crystal & system & functional & remark & segregation energy referenced to the solute's lowest-energy site in bulk Mo (negative values favor segregation) [eV] \\
\hline
P diffusion along the Σ3 (111)[1-10] symmetric tilt grain boundary in bcc Mo & - & RPBE & the same calculation in r2SCAN missed its lab check & -1.64 \\
C diffusion along the coincidence interface of Mo(110) with TiN(001) & matched at 12:10 surface cells, rotated by 26.2°, TiN strained by -1.9% and -4.1% & PBEsol & the same calculation in r2SCAN missed its lab check; an idealized interface & -2.74 \\
zinc diffusion along the CSL heterointerface of Mo(110) and β-phase Si₃N₄(0001) & matched at 15:2 surface cells, rotated by 19.5°, Si3N4 strained by 3.6% and 1.5% & RPBE & the same calculation in r2SCAN missed its lab check; an idealized interface & -0.74 \\